[HSE06] MgInTiCl6 (space group Cc, #9): theoretical band gap Eg = 2.56 eV